Computed values

compound; symmetry; system; theory; remark; result
Si4GeC3; P-43m; -; DFT (PBE); -; "highest Γ-point phonon frequency of the simulation cell 635.9 cm^-1; mixing energy relative to SiGe and SiC in the F-43m structure 408.1 meV atom⁻¹"
SrPSe3; -; two-dimensional crystal; PET-MAD-S 1.6 (machine-learned potential); -; highest Γ-point phonon frequency of the simulation cell 460.5 cm^-1
tetragonal hafnium titanate; P4/nbm, No. 125; -; PET-OMAD-S (machine-learned potential); -; highest Γ-point phonon frequency of the simulation cell 749.1 cm^-1
tetragonal potassium indium selenide (KInSe2); I-42d, No. 122; -; DFT (PBEsol); -; highest Γ-point phonon frequency of the simulation cell 222.0 cm^-1
tetragonal K2ICl; P4/mmm, No. 123; -; DFT (PBEsol); -; "highest Γ-point phonon frequency of the simulation cell 149.1 cm^-1; mixing energy relative to KI and KCl in the Fm-3m structure 51.17 meV atom⁻¹"
monoclinic aluminum indium gallium antimonide (Al2InGa3Sb6); C2, No. 5; -; SevenNet-0 (machine-learned potential); -; "highest Γ-point phonon frequency of the simulation cell 202.3 cm^-1; mixing energy relative to InGaSb2 and AlGaSb2 in the C222 structure -2.930 meV atom⁻¹"
orthorhombic strontium tin hafnium oxide (Sr3SnHf2O9); Cmmm, No. 65; -; MACE-MPA-0+D3(BJ) (machine-learned potential); -; highest Γ-point phonon frequency of the simulation cell 808.6 cm^-1
Na2NiGaF7; Imma; -; PET-OMat-S+D3(BJ) (machine-learned potential); not the ground state; highest Γ-point phonon frequency of the simulation cell 572.0 cm^-1
ScAlN2; P-4m2; -; MS2; -; "highest Γ-point phonon frequency of the simulation cell 664.4 cm^-1; mixing energy relative to AlN and ScN in the F-43m structure 125.7 meV atom⁻¹"
monoclinic Ge2Sb2S2Te3; Cm, No. 8; -; PET-MAD-S 1.6 (machine-learned potential); -; highest Γ-point phonon frequency of the simulation cell 254.9 cm^-1
cubic lithium niobium telluride (Li3NbTe4); P-43m, No. 215; -; DFT (PBEsol); -; "highest Γ-point phonon frequency of the simulation cell 377.4 cm^-1; Poisson's ratio from the Hill-averaged bulk and shear moduli 0.342"
Sn3PbS4; Pm-3m; -; PET-OMAD-S (machine-learned potential); -; highest Γ-point phonon frequency of the simulation cell 148.6 cm^-1
tetragonal magnesium zinc selenide (MgZnSe2); P-4m2, No. 115; -; DFT (PBE); -; "highest Γ-point phonon frequency of the simulation cell 294.1 cm^-1; mixing energy relative to ZnSe and MgSe in the F-43m structure 13.15 meV atom⁻¹"
α-quartz-type gallium arsenate; P3121, No. 152; -; r2SCAN meta-GGA; -; highest Γ-point phonon frequency of the simulation cell 958.7 cm^-1
tetragonal strontium zirconium lead oxide (Sr2ZrPbO6); P4/mbm, No. 127; -; SevenNet-0 (machine-learned potential); -; highest Γ-point phonon frequency of the simulation cell 739.3 cm^-1
rhombohedral magnesium titanate; R32, No. 155; -; DFT (PBEsol); -; highest Γ-point phonon frequency of the simulation cell 691.0 cm^-1
cubic Hg4Te3S; P-43m, No. 215; -; DFT-LDA; -; "highest Γ-point phonon frequency of the simulation cell 231.6 cm^-1; mixing energy relative to HgTe and HgS in the F-43m structure 23.29 meV atom⁻¹"
rhombohedral sodium yttrium selenide (NaYSe2); R-3m, No. 166; -; DFT (PBEsol); -; highest Γ-point phonon frequency of the simulation cell 218.0 cm^-1
cubic cesium zinc trifluoride; Pm-3m, No. 221; -; DFT (PBEsol); -; highest Γ-point phonon frequency of the simulation cell 426.8 cm^-1
tetragonal HfGeSi4N8; I-4, No. 82; -; PET-MAD-S 1.6 (machine-learned potential); -; highest Γ-point phonon frequency of the simulation cell 960.2 cm^-1
orthorhombic Pb4TeS2Se; Pmmm, No. 47; -; SevenNet-0 (machine-learned potential); -; highest Γ-point phonon frequency of the simulation cell 184.6 cm^-1
orthorhombic Cs2SiCl3F3; Fmm2, No. 42; -; SevenNet-l3i5 (machine-learned potential); -; highest Γ-point phonon frequency of the simulation cell 733.7 cm^-1
cubic SrZrO3; Pm-3m; -; DFT (PBEsol); -; highest Γ-point phonon frequency of the simulation cell 850.6 cm^-1
BaSr2Zr2Nb2O12; R3m; -; SevenNet-l3i5 (machine-learned potential); -; highest Γ-point phonon frequency of the simulation cell 852.9 cm^-1